Simulation summary

Within PBEsol + harmonic transition-state theory on rescaled r²SCAN geometries and vibrations, migration of the helium interstitial in WSi2 (tungsten silicide) (space group I4/mmm, no. 139) ((001) plane, fastest direction, P_He = 1 bar, dilute-solution assumption, ignoring compound formation) (remark: not checked against measurements) is found to have a base-10 logarithm of the permeability in atoms per meter per second at 100 °C of -66.5, a base-10 logarithm of the permeability in atoms per meter per second at 400 °C of -29.7 and a base-10 logarithm of the permeability in atoms per meter per second at 800 °C of -12.6.

Within r²SCAN+rVV10, the reaction W-O + HBr → W-Br + H-O of one molecule with one W-O bond in amorphous WO3 (at one 1.76 Å bond picked for a low product, with the attacked W bonded to 5 O, and the leaving O to 2 W at an angle of 126° to the bond) (remark: this method missed its lab check on reaction energies; a learned potential made the glass; its cells are open ones, with large voids; the search is unsure in glasses with a metal; the molecule splits at another bond first) is found to have a ΔGr (T = 25 °C, pi = 1 bar for every gas) of -0.68 eV, a ΔGr (T = 400 °C, pi = 1 bar for every gas) of -0.10 eV and a ΔGr (T = 900 °C, pi = 1 bar for every gas) of 0.66 eV.

Within LAK on r²SCAN geometries, crystalline InGaZnO4 (R3m) containing 4.9×10²⁰ cm⁻³ of substitutional Sb on 4% of the Zn positions (non-SOC calculation, crystal with distinct Ga and Zn layers, ordered array of charge-neutral dopants, local symmetry Cs, undoped lattice constants from r2SCAN) (remark: not checked against measurements) is found to have an εF − εc for the undoped host with a jellium background at matched electron concentration of 0.763 eV.

Within binary-encounter-Bethe (BEB) theory on G0W0 levels//ωB97X-D3(BJ), gaseous GeMe3(dmp) (name: (3-dimethylaminopropyl)trimethylgermane) (remark: this method missed its lab check) is found to have a maximum total electron-impact ionization cross section of 31.1 Å².

Within r²SCAN on r²SCAN+rVV10 geometries, an N atom (bonded to 2 H and N) of intact adsorbed N2H4 on bare Ge(100) in the p(2×2) buckled-dimer reconstruction (coverage 0.78 × 10¹⁴ cm⁻²) (remark: less sure, as electrons probably drifted into a level that the hole pulls down) is found to have a net Bader charge of the core-ionized nitrogen atom, core-hole charge included of -0.91 e and an adsorbate's uptake of Bader electrons in response to core ionisation (overstates the charge transfer) of 0.33.

Within PBEsol, intragranular diffusion of Sn in bulk Mo (remark: the same calculation in r2SCAN missed its lab check) is found to have a Sn–V pair migration energy (Mo sites) of 1.65 eV.

the reaction Ni(tmeda)Cl2* → NiCl2* + tmeda* on Al/Ni-terminated NiAl(110) precovered with 21.9 Ni per nm² (1.64 nm² cell, tmeda: tetramethylethylenediamine) was studied in harmonic transition-state theory on rev-vdW-DF2 (remark: this method missed its lab check on clean surfaces' barriers; the program warned about an electronic state; an adsorbed state may be short-lived; the path may rise further; only an estimate, as no saddle converged; may be too fast, as any rise to the separated fragments isn't counted), where its log10 of the rate constant of the forward reaction in s⁻¹ at 200 °C equals 12.9, its log10 of the rate constant of the forward reaction in s⁻¹ at 300 °C equals 13.0 and its log10 of the rate constant of the forward reaction in s⁻¹ at 400 °C equals 13.0.

Ti on C's site in C (space group Fd-3m) (charge -1, 1 unpaired electron) was studied in r2SCAN (remark: rough, as its electronic state depends on the k-points), where its on-site force constant of Ti along the softest direction equals 31.8 eV/Å², its Ti self-force constant in the principal direction of intermediate stiffness equals 32.5 eV/Å² and its Ti self-force constant along the stiffest principal axis equals 38.8 eV/Å².